DFT (PBEsol) run on GeZrO4 (Cmmm), uniaxially strained by +2% along [010], zero transverse strain finished: minimum optical phonon frequency ω_min at the Γ point (imaginary modes negative) = 133.8 cm^-1, ε_∞ (isotropic average) = 4.967, zero-frequency electronic refractive index (directional average) = 2.229
r2SCAN meta-GGA run on Ga4PAsSb2 (P3m1) finished: minimum optical phonon frequency ω_min at the Γ point (imaginary modes negative) = 47.75 cm^-1
DFT (PBE) run on PtNiAl3 (P3m1) finished: minimum optical phonon frequency ω_min at the Γ point (imaginary modes negative) = 142.0 cm^-1
PET-OMAD-S+D3(BJ) (machine-learned potential) run on ZrSSe (P3m1), -2.4% [11-20] uniaxial strain finished: minimum optical phonon frequency ω_min at the Γ point (imaginary modes negative) = 125.7 cm^-1
GFN1-xTB (tight binding) run on SiSn (P63mc), +1% (0001) biaxial strain, out-of-plane dimension fixed finished: minimum optical phonon frequency ω_min at the Γ point (imaginary modes negative) = 29.98 cm^-1
PET-OMAD-S (machine-learned potential) run on TiWO5 (Pmc21) finished: minimum optical phonon frequency ω_min at the Γ point (imaginary modes negative) = 47.19 cm^-1
rigid-ion Morse (force field) run on ScAlO3 (R3c) finished: minimum optical phonon frequency ω_min at the Γ point (imaginary modes negative) = 216.0 cm^-1
PET-MAD-S 1.6 (machine-learned potential) run on Ge3SnSe2Te2 (Pmmm) finished: minimum optical phonon frequency ω_min at the Γ point (imaginary modes negative) = -124.1 cm^-1
DFT (PBEsol) run on SnSiS4 (I-4) finished: minimum optical phonon frequency ω_min at the Γ point (imaginary modes negative) = 87.75 cm^-1
DFT (PBE) run on Al3PAs2 (I-4m2), +2.4% [001] uniaxial strain finished: minimum optical phonon frequency ω_min at the Γ point (imaginary modes negative) = 92.48 cm^-1, ε_∞ (isotropic average) = 9.142
PET-OMAD-S (machine-learned potential) run on In3P2Sb (P3m1) finished: minimum optical phonon frequency ω_min at the Γ point (imaginary modes negative) = 39.40 cm^-1
MACE-MPA-0 (machine-learned potential) run on RuNi3Ge2Si2 (Pm) finished: minimum optical phonon frequency ω_min at the Γ point (imaginary modes negative) = 109.7 cm^-1
SevenNet-0 (machine-learned potential) run on AuNiIn (P63/mmc) finished: minimum optical phonon frequency ω_min at the Γ point (imaginary modes negative) = -35.67 cm^-1
MACE-MPA-0 (machine-learned potential) run on Hf2ZrCrN4 (Pmm2) finished: minimum optical phonon frequency ω_min at the Γ point (imaginary modes negative) = 85.41 cm^-1
MACE-MPA-0 (machine-learned potential) run on TaSbS5 (I4mm) finished: minimum optical phonon frequency ω_min at the Γ point (imaginary modes negative) = -74.88 cm^-1
vdW-DF-cx run on NiCuZn2 (Pmmm), -1.2% isotropic strain within the (010) plane finished: minimum optical phonon frequency ω_min at the Γ point (imaginary modes negative) = 108.0 cm^-1
rev-vdW-DF2 run on P2O3 (diphosphorus trioxide) (Fd-3m) finished: minimum optical phonon frequency ω_min at the Γ point (imaginary modes negative) = 93.91 cm^-1
PET-MAD-S 1.6 (machine-learned potential) run on cubic strontium stannate (Pm-3m) finished: minimum optical phonon frequency ω_min at the Γ point (imaginary modes negative) = 83.81 cm^-1
DFT (PBE) run on ScNiSb (F-43m), on the lattice of LuNiSb finished: minimum optical phonon frequency ω_min at the Γ point (imaginary modes negative) = 166.0 cm^-1
r2SCAN meta-GGA run on marcasite-type RuAs2 (Pnnm), at 4 GPa finished: minimum optical phonon frequency ω_min at the Γ point (imaginary modes negative) = 136.7 cm^-1
PET-OMat-S (machine-learned potential) run on TiMnO4 (Cmmm) finished: minimum optical phonon frequency ω_min at the Γ point (imaginary modes negative) = 74.87 cm^-1
DFT (PBEsol) run on Ga3AlN4 (Amm2) finished: minimum optical phonon frequency ω_min at the Γ point (imaginary modes negative) = 136.3 cm^-1, ε_∞ (isotropic average) = 5.529, zero-frequency electronic refractive index (directional average) = 2.351
PET-OMAD-S (machine-learned potential) run on RhCuAl2 (P4/mmm), +2% biaxial strain in the (001) plane finished: minimum optical phonon frequency ω_min at the Γ point (imaginary modes negative) = 132.4 cm^-1
PET-OMat-S (machine-learned potential) run on Fe5Pt2Ni3 (P2/m) finished: minimum optical phonon frequency ω_min at the Γ point (imaginary modes negative) = 80.43 cm^-1